Computed values

Compound & Symmetry & Functional & Calculated bandgap [eV] \\
\hline
Y$_6$SeS$_5$ & C2/m & r2SCAN & 0.00 \\
scandium aluminum tungsten oxide ScAlWO$_6$ & P$\bar{3}$1c & HSE06 & 4.38 \\
MnSeAt & Pmmn & HSE06 & 0.00 \\
thallium magnesium mercury fluoride Tl$_3$MgHg$_2$F$_9$ & P$\bar{3}$m1 & HSE06 & 4.66 \\
nickel aluminum arsenide Ni$_{14}$AlAs & P4/mmm & HSE06 & 0.00 \\
K2Cd3Br8 & C2/m & HSE06 & 4.17 \\
intermetallic YPd$_4$Zn$_2$Al & R$\bar{3}$m & r2SCAN & 0.00 \\
lanthanum actinium aluminum oxide LaAc$_3$Al$_4$O$_{12}$ & R$\bar{3}$m & HSE06 & 5.36 \\
Hf2PtSi2 & P4/mbm & HSE06 & 0.00 \\
zinc iron vanadium oxide ZnFeVO$_4$ & C2/m & r2SCAN+U & 0.65 \\
RbKPaCl6 & P-31c & HSE06 & 3.48 \\
intermetallic HfZrZn$_2$In & Amm2 & r2SCAN & 0.00 \\
barium nickel silicide BaNiSi$_3$ & I4mm & r2SCAN & 0.00 \\
rubidium strontium ruthenium oxide RbSrRu$_2$O$_8$ & C2/m & HSE06 & 0.00 \\
intermetallic MgPtCuAu & Pmmm & r2SCAN & 0.00 \\
cesium cerium uranium selenide Cs$_2$CeU$_2$Se$_6$ & C2/m & HSE06 & 0.58 \\